* Mg2Ni4AsP3 (space group Amm2), [100], [001] shear strain component = +1.8%: r²SCAN+rVV10+SOC density of states within about 0.2 eV of the Fermi energy 0.420 states/eV per atom, strain energy 0.441 meV atom⁻¹, σ_shear 0.593 GPa
* Na3VS2Se2 (space group Fmm2): PET-OMAD-S (machine-learned potential) formation energy from the elements -0.95 eV/atom
* HfTiCu (space group I4mm): hybrid DFT (HSE06) calculated band gap 0.00 eV
* Al2In2PAs3 (space group C2/m): SOGGA calculated band gap 0.00 eV
* cubic caesium silver indium chloride: r²SCAN+D3(BJ) calculated band gap 1.57 eV
* HfTiAg (space group P4/nmm): HISS+SOC volume per atom 18.8 A^3/atom
* hexagonal MnCoGe (space group P63/mmc), +3% uniaxial strain along [11-20], other dimensions held: PBEsol+DMFT long-time d-shell moment in the paramagnet (maximum over sites) 3.231 μ_B, largest equal-time local magnetic moment of any d shell 3.452 μ_B
* Pb2Sn2HgTe5 (space group Cm): BEEF-vdW volume per atom 35.8 A^3/atom
* CsRbPb2Br6 (space group Pmn2_1): DFT (r2SCAN) density 4.958 g/cm3, average nearest-neighbour interatomic distance 3.103 angstrom, unit-cell parameter a 4.597 angstrom, unit cell dimension b 9.701 angstrom, lattice parameter c 16.70 angstrom, mean Cs–neighbor distance (9 nearest neighbors) 3.761 angstrom
* K2AgRhH6 (space group P-3m1): GW (G0W0@HSE06) calculated direct band gap 4.449 eV
* MoNi2Al (space group P4/mmm), constrained to the MoRu2Al lattice: DFT (PBEsol) density of states within about 0.2 eV of the Fermi energy 1.079 states/eV per atom, average band velocity magnitude at E_F 3.166 10⁵ m/s
* TaAu (space group Cmcm): hybrid DFT (HSE06) formation energy from the elements 0.02 eV/atom
* BaCaSnBi (space group Pmmm): PBEsol+D3 (remark: doubtful: it includes the strain energy of another functional's geometry) mixing enthalpy with respect to P4/mmm Ca2SnBi and P4/mmm Ba2SnBi 50.42 meV atom⁻¹
* LaNiBi (space group P6_3/mmc): DFT (PBEsol) density 9.340 g/cm3, average nearest-neighbour interatomic distance 2.834 angstrom, unit-cell parameter a 4.489 angstrom, lattice parameter c 8.283 angstrom, average of the 3 shortest interatomic distances from the Bi site 2.592 angstrom
* TaCo3 (space group Pmmn): DFT (PBEsol) lowest zone-center optical phonon frequency (negative if imaginary) 106.6 cm-1
* NbO-type tungsten mononitride, +1% equibiaxial strain in (001): LAK density of states within about 0.2 eV of the Fermi energy 0.243 states/eV per atom, strain energy 5.675 meV atom⁻¹, mean biaxial stress (tension positive) 8.123 GPa
* In3AlAsSb3 (space group Amm2): DFT (r2SCAN) volume per atom 32.0 A^3/atom
* Mg2CuSn (space group P4/mmm), constrained to the Mg2AuSn lattice: DFT (LDA) density of states within about 0.2 eV of the Fermi energy 0.349 states/eV per atom
* TiV5 (space group P2/m): DFT (PBEsol) volume per atom 13.5 A^3/atom
* FeBe3 (space group P4/mmm): hybrid DFT (HSE06) (remark: not the ground state; doubtful: it relaxed to a cell whose proportions differ from the given one's by over 8%) volume per atom 8.8 A^3/atom
* Sc2N (space group I41/amd): BEEF-vdW density of states within about 0.2 eV of the Fermi energy 1.004 states/eV per atom
* Pb3Sn2SeTe4 (space group I4mm): DFT (r2SCAN) lowest zone-center optical phonon frequency (negative if imaginary) -41.52 cm-1
* Sr2HfS4 (space group Pbam), under uniaxial strain of +1% in the [010] direction: Hartree-Fock+SOC calculated band gap 8.77 eV
* KZnSH (space group R-3m): optB88-vdW calculated direct band gap 2.398 eV